DFT results

uncovered (0001) face of ruthenium, Zr atom (bonded to 4 Cl, and to Ru of the surface) of intact adsorbed ZrCl4, at a coverage of 0.99/nm² | r2SCAN ΔSCF on r2SCAN+rVV10 geometries (remark: not checked against measurements; less sure for a transition metal in a compound) | core-level Zr 3d5/2 binding-energy shift (relative to Zr bonded to 4 Cl in gaseous ZrCl4, after adding the adsorbate-free surface's work function) -4.18 eV | initial-state part of the Zr 3d5/2 shift (relative to Zr bonded to 4 Cl in gaseous ZrCl4, after adding the adsorbate-free surface's work function) -0.92 eV | final-state (screening) part of the Zr 3d5/2 shift (relative to Zr bonded to 4 Cl in gaseous ZrCl4, after adding the adsorbate-free surface's work function) -3.26 eV
bixbyite indium sesquioxide (Ia-3), nitrogen at an interstitial site, lowest-energy configuration for each charge state | DFT-r2SCAN (remark: not checked against measurements) | transition level above valence band (+2/+1) 1.13 eV | pressure coefficient of the transition level's height above the valence band (+2/+1) -13 meV/GPa | pressure coefficient of the transition level's depth below the conduction band (+2/+1) 47 meV/GPa
gamma′-Cu3Al, r²SCAN meta-GGA geometry, axes labelled b, c, a from longest to shortest | DFT-HSE06 | product ρλ of resistivity and mean free path (constant mean free path, along a) 6.71 ×10⁻¹⁶ Ω m² | product ρλ of resistivity and mean free path (constant mean free path, along b) 8.51 ×10⁻¹⁶ Ω m² | product ρλ of resistivity and mean free path (constant mean free path, along c) 7.92 ×10⁻¹⁶ Ω m² | product ρλ of resistivity and mean free path (constant mean free path, from the conductivity's mean over directions) 7.64 ×10⁻¹⁶ Ω m²
zinc-blende Ge0.5Si0.5 (F-43m), lanthanum on the germanium site | DFT-r2SCAN | distance from the La atom to its nearest neighbour, Si (charge +1) 2.79 Å | displacement of the La atom from the lattice site (charge +1) 1.22 Å | distance from the La atom to its nearest neighbour, Si (charge 0) 2.79 Å | displacement of the La atom from the lattice site (charge 0) 1.18 Å | distance from the La atom to its nearest neighbour, Si (charge -1) 2.78 Å | displacement of the La atom from the lattice site (charge -1) 1.16 Å
amorphous Si3N4, surface groups: 4.3 NH2/nm² + 4.3 NH/nm², reaction aniline → NHPh* + H* (by N-H scission, opening one of the surface's Si-N bonds), supercell area of 1.16 nm² | ωB97M-V//r2SCAN+rVV10 (remark: r2SCAN+rVV10 missed its lab check on barriers; its edge-sharing tetrahedra may be unusually reactive; one patch of a glass that a learned potential made; the adsorbed and transition states count from slightly different forms of the surface; the slab has a lower form) | activation barrier (from the adsorbed state) 1.71 eV
polar orthorhombic (Pca21) Hf0.5Zr0.5O2 with B on 6.25% of the cation sites and compensating vacancies on 1.56% of the O sites, stress-free, one quasi-random Hf15Zr15B2O63 cell, single domain, axis 1 the long one and 3 along the polarization as counted from fluorite | DFT-HSE06 (remark: not checked against measurements) | elastic constant C11 309 GPa | elastic constant C22 365 GPa | elastic constant C33 380 GPa | elastic constant C23 118 GPa | elastic constant C13 95 GPa | elastic constant C12 110 GPa
silanol-terminated SiO2 (α-cristobalite, (101) face) with 4.9 single ≡Si–OH sites per nm², O atom (in C6H17HfN2O2; bonded to H, O and Hf; donating an H bond to O) of the adsorbed product of the step O-Hf(NEtMe)3* + H2O2 → O-Hf(NEtMe)2(OOH)* + HNEtMe (earlier: Hf(NEtMe)4 binds at O-H and loses NEtMe as HNEtMe), at a coverage of 0.61/nm² | HSE06 ΔSCF on r2SCAN+rVV10 geometries (remark: its lab check passed, but had no case like this; the product may have lower forms; less sure, as electrons probably drifted into a level that the hole pulls down) | core-level O 1s binding energy (from the vacuum level of the adsorbate-free surface, calibrated to one measured line) 539.18 eV | core-level O 1s binding-energy shift (relative to the substrate's own line) 1.23 eV
Ir1 Sn4 (Ccce), after r2SCAN structural relaxation, unit cell with c < a < b | r2SCAN + Boltzmann transport with a constant mean free path (remark: not checked against measurements) | transverse orbital magnetoresistance Δρ/ρ (averaged over three axes, with field times mean free path at 100 T nm) 3.1 % | transverse orbital magnetoresistance Δρ/ρ (averaged over three axes, with field times mean free path at 1000 T nm) 59 % | longitudinal orbital magnetoresistance Δρ/ρ (averaged over three axes, with field times mean free path at 100 T nm) 1.6 % | longitudinal orbital magnetoresistance Δρ/ρ (averaged over three axes, with field times mean free path at 1000 T nm) 24 %
Al(111) without adsorbates, recoil ejection of Al from the surface, single trajectory, 4.55 eV recoil of the topmost Al atom along the outward surface normal, 9 Al–Al bonds to the substrate, cell area 0.83 nm², T = 0 K | r2SCAN molecular dynamics | magnetic moment within the Al's atomic spheres (at 81.32 fs) 0.00 μB | magnetic moment within the Al's atomic spheres (at 102.86 fs) 0.00 μB
rutile SnO2 (P42/mnm), Ta on Sn's site next to a vacancy of Sn, charge -3, atom: Ta with 6 O at 1.83 to 2.15 Å, part of the defect | r2SCAN ΔSCF (remark: such values missed their lab check, which had only other elements; the frozen core may make Ta's shifts 10 to 20% too large) | core-level Ta 4f binding-energy shift (relative to Ta on Sn's site at charge +1) -2.23 eV | initial-state part of the Ta 4f shift (relative to Ta on Sn's site at charge +1) -2.40 eV | final-state (screening) part of the Ta 4f shift (relative to Ta on Sn's site at charge +1) 0.17 eV
decomposition of CH3CH2CH* into CH3CH2C* and H* over Si/Ti-terminated TiSi2(131) in the C54 phase (lattice constants ordered a < b < c) | RPBE//rev-vdW-DF2 (remark: not checked against measurements) | reaction energy (each species adsorbed separately) 0.41 eV
neutral Ne atom interacting with a neutral I atom in vacuum, lowest state found, a positive value means I is the positive end of the dipole | scalar-relativistic r2SCAN | dipole moment (0.2 Å apart) 3.75 D | dipole moment (0.25 Å apart) 2.79 D | dipole moment (0.3 Å apart) 3.13 D | dipole moment (0.35 Å apart) 1.52 D | dipole moment (0.4 Å apart) -1.50 D | dipole moment (0.45 Å apart) -0.96 D
a-HfO2 slab with 6.7 surface OH per nm², reaction [C5H7O2]* + HfCp(NMe2)3 → NMe2* + [C5H7O2]Hf(C5H5)(NMe2)2* (HfCp(NMe2)3 = (cyclopentadienyl)tris(dimethylamido)hafnium) at a full inhibitor layer of acetylacetone (enol) (bound by Hacac + OH* → C5H7O2* + H2O; 3.3 per nm²), supercell area of 1.19 nm² | r2SCAN+rVV10 (remark: not checked against measurements; one patch of a glass that a learned potential made) | reaction energy (from the separated reactants to the adsorbed products) 0.45 eV
reduced-density amorphous InGaZnO4 (ρ = 5.53 g cm⁻³), In atom (bonded to 5 O; 2.54 Å from the defect) at interstitial H (charge -1; as a hydroxyl; nearest metals Zn at 2.3 Å, In at 2.5 Å, In at 2.6 Å, In at 3.0 Å and Ga at 3.5 Å) | HSE06 on r2SCAN geometries (remark: such values missed their lab check, which had only other elements; a learned potential made the glass; metals trap two of the electrons, and in HSE06 such forms are almost never as stable as charge +1; includes a lasting rearrangement of the glass) | quadrupole coupling C_Q of ¹¹⁵In 222 MHz
gaseous V(NH2)2⁺, triplet, cation of: diamidovanadium | ωB97X-D3(BJ) | V-N distance (center to ligand) 1.797 Å | N-V-N angle 108 degrees
amorphous Al2O3 surface with OH at an areal density of 7.2 nm⁻², Mo atom (in C8H25MoN4; bonded to 4 N, and to O of the surface) of reacted Mo(NMe2)4 (turned into C8H25MoN4 (with H from the slab, on O)), at a coverage of 0.90/nm² | HSE06 ΔSCF on r2SCAN+rVV10 geometries (remark: not checked against measurements; one small patch, and a learned potential made the glass; the surface is metastable, as it has a lower form; other products may be lower; less sure for a transition metal in a compound) | core-level Mo 3d5/2 binding-energy shift (relative to Mo bonded to 4 N in gaseous Mo(NMe2)4) 1.14 eV
F_O defect in a-In-Ga-Zn-O with a cation ratio of In:Ga:Zn = 1:4:1, O site originally coordinated by two Ga at 1.83 and 1.87 Å and one In at 2.25 Å | HISS (remark: a learned potential made the glass; not checked against measurements; one site in one model) | reaction energy of filling the O vacancy (negative if favourable) (from ½F2, charge 0 when empty and +1 when filled, Fermi level at the conduction band minimum) -4.20 eV | reaction energy of filling the O vacancy (negative if favourable) (from ½F2, charge +2 when empty and +1 when filled, Fermi level at the conduction band minimum) -5.81 eV
Al at the Σ3 symmetric tilt boundary with (112) boundary plane and [1-10] tilt axis in fcc Cu, on a Cu site at a distance of 2.5 Å from the grain boundary plane, 1 solute atom per 0.63 nm² of boundary | DFT-r2SCAN (remark: this method missed its lab check) | segregation energy from a substitutional site in bulk Cu (negative if bound) 0.05 eV
interstitial O in amorphous In-Ga-Zn oxide (In:Ga:Zn = 2:3:1), at a site where it rests at charge 0 as a peroxide ion, with O bonded to Ga at 1.97 Å, In at 2.33 Å, In at 2.58 Å, and O bonded to In at 2.29 Å, In at 2.43 Å | DD-PBE0 (remark: a learned potential made the glass; not checked against measurements, and a related check on crystals missed; one site in one model) | transition level below conduction band (0/-2) 1.70 eV | transition level above valence band (0/-2) 2.14 eV
tantalum monocarbide (Fm-3m), copper diffusing by the vacancy mechanism, substitutional on the Ta site, paired with V_Ta | optB86b-vdW on r2SCAN geometries (remark: not checked against measurements) | solute-vacancy binding energy (positive if they attract) -0.13 eV
amorphous Ta2O5 with 4.7 OH per nm², MoO2Cl2 adsorbed on a full inhibitor layer of ethanol (bound by EtOH + OH* → C2H5O* + H2O; 4.7 per nm²), 1.27 nm² cell | r2SCAN+rVV10 (remark: not checked against measurements; one patch of a glass that a learned potential made; the slab has a lower form) | molecular adsorption energy (negative if bound) -0.89 eV
gas-phase reaction CH2C(NH2)NH2 → CH2CNH2 + NH2 | r2SCAN+rVV10//PBE0-D3(BJ) (remark: not checked against measurements) | reaction enthalpy at 298 K 403.1 kJ/mol
clean anatase TiO2(101) surface, ordered monolayer of the alcohol C12H26O (R-OH → RO* + H*, R = dodecyl, H* on a surface anion), 3.45 molecules per square nanometre, with 2 in the computational cell | rev-vdW-DF2 (remark: this kind of calculation missed its lab check; protons moved, so the layer isn't quite the equation's product) | monolayer thickness (from the uncoated surface's top atom to the molecules', not counting H) 11.0 Å
Al1 Zr3 (Pm-3m), zirconium self-interstitial | RPBE + dilute-defect thermodynamics (remark: not checked against measurements; a host atom left its site as it relaxed) | effective formation energy at low temperature (stoichiometric crystal) 4.04 eV